{"compound": "Ti₆As", "space_group": "#162", "method": "DFT (LDA)", "min. optical phonon freq. at Γ (imag. as negative) [cm-1]": -58.16}
{"compound": "ReRuRhGe", "space_group": "#216", "method": "DFT-PBEsol", "min. optical phonon freq. at Γ (imag. as negative) [cm-1]": -148.3}
{"compound": "Ba2TiFeO6", "space_group": "Fm-3m", "method": "BEEF-vdW", "remark": "without LO-TO splitting", "highest Γ-point phonon frequency [cm-1]": 637}
{"compound": "Pd2AgSn", "space_group": "P4/mmm", "method": "DFT-PBEsol", "E_f [eV/atom]": -0.33}
{"compound": "Ta₂Ge", "space_group": "#140", "method": "DFT (r2SCAN)", "K0 [GPa]": 215}
{"compound": "IrCu₈", "space_group": "#139", "method": "DFT (r2SCAN)", "min. optical phonon freq. at Γ (imag. as negative) [cm-1]": 124.0}
{"compound": "ordered MoGe₀.₅Si₁.₅", "space_group": "#123", "method": "hybrid DFT (HSE06)", "min. optical phonon freq. at Γ (imag. as negative) [cm-1]": 171.8}
{"compound": "TiPtSi", "space_group": "Pnma", "method": "DFT (LDA)", "average volume per atom [Å3/atom]": 14.2}
{"compound": "zincblende BAs", "system": "[110], [001] shear strain component = +2.25%", "method": "PET-OMat-S (machine-learned potential)", "E(ε) − E(0) [meV/atom]": 2.931, "tangential stress [GPa]": 3.023}
{"compound": "ZrMn₂", "space_group": "#139", "method": "SCAN", "DOS within ~0.2 eV of EF [states/eV per atom]": 1.052, "average Fermi velocity [10⁵ m/s]": 3.092}
{"compound": "ordered Mo₀.₅W₀.₅O₃", "space_group": "#2", "method": "DFT (LDA)", "remark": "doubtful: it includes the strain energy of another functional's geometry", "E_f [eV/atom]": -2.39}
{"compound": "CsSnFBr₂", "space_group": "#11", "method": "DFT (LDA)", "directional harmonic mean hole mass ⟨1/mh*⟩⁻¹ [mₑ]": 0.724}
{"compound": "Ga₂BP₃", "space_group": "#36", "system": "uniaxial strain ∥ [010]: +1.5%", "method": "MS0", "computed minimum direct energy gap [eV]": 1.914}
{"compound": "Pd₂AuAgSn", "space_group": "#156", "system": "lattice fixed to that of Pd₂AuInSn", "method": "DFT (r2SCAN)", "DOS within ~0.2 eV of EF [states/eV per atom]": 0.419, "unscreened plasma energy averaged over polarisation directions [eV]": 6.161, "ħω_p,ab [eV]": 6.615, "intraband plasma frequency ωp (E ∥ c) [eV]": 5.134, "direction-averaged resistivity scaling figure of merit (ρ0λ) [10⁻¹⁶ Ω m²]": 11.40, "basal-plane ρλ [10⁻¹⁶ Ω m²]": 10.16}
{"compound": "Zn3CdS4", "space_group": "P63mc", "method": "DFT-PBEsol", "average volume per atom [Å3/atom]": 20.5}
{"compound": "GaAl₂P₂Sb", "space_group": "#119", "method": "DFT-PBEsol", "K0 [GPa]": 72}
{"compound": "Cu₂FeSiS₄", "space_group": "#121", "method": "DFT-PBEsol", "remark": "not the ground state", "average volume per atom [Å3/atom]": 17.2}
{"compound": "MgCd₂Zn₂S₅", "space_group": "#44", "system": "ε_biax = +0.5% in the (001) plane", "method": "PET-OMat-S (machine-learned potential)", "E(ε) − E(0) [meV/atom]": 0.226, "mean biaxial stress (tension positive) [GPa]": 0.313}
{"compound": "B2 PdIn", "system": "uniaxial strain ∥ [110]: +0.8%", "method": "DFT-PBEsol", "remark": "without LO-TO splitting", "highest Γ-point phonon frequency [cm-1]": 149}
{"compound": "Nb₃Ge₅As", "space_group": "#5", "method": "DFT-PBEsol", "min. optical phonon freq. at Γ (imag. as negative) [cm-1]": 105.3}
{"compound": "Zr₂Au₄ZnAl", "space_group": "#164", "method": "PET-OMat-S (machine-learned potential)", "min. optical phonon freq. at Γ (imag. as negative) [cm-1]": 49.69}
{"compound": "MnInAl", "space_group": "#131", "method": "DFT (r2SCAN)", "remark": "not the ground state", "net magnetization [μ_B/atom]": 0.95}
{"compound": "TaRhPt2", "space_group": "P4/mmm", "method": "DFT (r2SCAN)", "remark": "without LO-TO splitting", "highest Γ-point phonon frequency [cm-1]": 197}
{"compound": "MgTiRhIn", "space_group": "#216", "method": "DFT-PBEsol", "K0 [GPa]": 131}